Calculated properties

crystal & system & theory & remark & result \\
\hline
reaction Ru(CH2CHCHCH2)(PhEt)* → Ru(cyclo[C(CHCH3)CHCHCHCHCH])(CH2CHCHCH2)* + H* on Ru(0001) & PhEt: ethylbenzene & harmonic transition-state theory on RPBE//rev-vdW-DF2 & a bond is so stretched that an adsorbate may be little more than its pieces; the barrier may be far too high, as the path may not begin at the reactant's lowest pose & log10 k$_f$(200 °C) in s⁻¹ 3.9; log10 k$_f$(300 °C) in s⁻¹ 5.4; log10 k$_f$(400 °C) in s⁻¹ 6.5 \\
the reaction Ni(CH2CHCH2)(Cp)* → Ni(cyclo[CCHCHCHCH])(CH2CHCH2)* + H* on Al/Ni-terminated NiAl(110) precovered with 12.8 Al per nm² & 0.94 nm² cell & harmonic transition-state theory on RPBE//rev-vdW-DF2 & the surface itself rearranges; a lower path, on which other bonds change too, may exist & log10 k$_f$(200 °C) in s⁻¹ -9.1; log10 k$_f$(300 °C) in s⁻¹ -5.3; log10 k$_f$(400 °C) in s⁻¹ -2.6; reactive sticking coefficient at 300 °C (log10) -17.7 \\
carbon-depositing step CCHCHCC* → CHCHCC* + C* on mixed aluminum/ruthenium-terminated RuAl(110) & - & harmonic transition-state theory on rev-vdW-DF2 & this method missed its lab check on barriers & log10 k$_f$(200 °C) in s⁻¹ -1.2; log10 k$_f$(300 °C) in s⁻¹ 1.4; log10 k$_f$(400 °C) in s⁻¹ 3.2; common logarithm of the rate constant of the back reaction in s⁻¹ per site, at 300 °C and unit coverages 2.1 \\
adsorbed OH splitting into H* and O* on the Al/Rh-terminated RhAl (110) facet precovered with 8.9 O per nm² & 1.01 nm² of surface per periodic cell & harmonic transition-state theory on rev-vdW-DF2 & this method missed its lab check on clean surfaces' barriers; the surface itself rearranges; the barrier may be too high, as the path starts above the reactants' lowest state; the layer rearranges into a higher form than its reference, and a lower one may exist; may include a further rebuilding of the surface & log10 k$_f$(200 °C) in s⁻¹ -3.2; log10 k$_f$(300 °C) in s⁻¹ -0.5; log10 k$_f$(400 °C) in s⁻¹ 1.4 \\